With r2SCAN+U, we obtain for CrCeSrBaO6 (P1) a net moment of 0.00 μB/atom. Calculations on BiLa4Te3 (R-3m) with r2SCAN+rVV10 yield a mean Bader charge (La) of 1.51 e, a mean Bader charge (Bi) of -1.62 e and a mean Bader charge (Te) of -1.48 e. With r2SCAN+rVV10, we obtain for FrCdCmSe3 (Cmcm) a sizes of spin moments (with spin-orbit coupling, Cm) of 6.59 μB. With r2SCAN+U+rVV10, we obtain for MoICl3 (Cc) a field gradient Vzz (Mo) of -3.50 ×10²¹ V/m², a field gradient's asymmetry (Mo) of 0.68, a quadrupole coupling size (Mo) of 1.86 MHz, a highest NQR line (Mo) of 0.519 MHz, a field gradient Vzz (I) of -16.7 ×10²¹ V/m² and a field gradient's asymmetry (I) of 0.90. With r2SCAN, we obtain for Hg3Tm (P63/mmc) (remark: 4f levels left out) a theoretical band gap with spin-orbit coupling of 0.00 eV. Calculations on AlAu3Sr2 (Pmm2) with r2SCAN yield an elastic constant (C11) of 53.4 GPa, an elastic constant (C12) of 41.5 GPa, an elastic constant (C13) of 36.8 GPa, an elastic constant (C22) of 101 GPa, an elastic constant (C23) of 66.7 GPa and an elastic constant (C33) of 102 GPa. With r2SCAN, we obtain for PtRh5Ta6 (Immm) a mean Bader charge (Ta) of 1.09 e, a mean Bader charge (Rh) of -1.03 e and a mean Bader charge (Pt) of -1.42 e. Calculations on Dy2TbCs3Se6 (C2/m) with r2SCAN+rVV10 (remark: 4f levels left out) yield an energy above hull of 3 meV/atom and a density of 5.89 g/cm³. With r2SCAN, we obtain for ZnTi6As2 (P-62m) a mean Bader charge (Ti) of 0.99 e, a mean Bader charge (Zn) of -2.01 e and a mean Bader charge (As) of -1.96 e. Calculations on FeAgBr4 (P-42c) with r2SCAN+U+rVV10 yield a mean Bader charge (Ag) of 0.51 e, a mean Bader charge (Fe) of 1.41 e and a mean Bader charge (Br) of -0.48 e. With r2SCAN, we obtain for Ti2MnNa3Se6 (P-1) an electrons per atom (filled shells, Mn 3d) of 5.3, a band centre from the valence band top (filled shells, Mn 3d) of -3.26 eV, an electrons per atom (filled shells, Ti 3d) of 2.6, a band centre from the valence band top (filled shells, Ti 3d) of -2.68 eV, an electrons per atom (filled shells, Se 4p) of 4.9 and a band centre from the valence band top (filled shells, Se 4p) of -3.05 eV. Calculations on C10H14AgNO6S (P21) with r2SCAN+rVV10 yield a volume of 9.3 Å³/atom.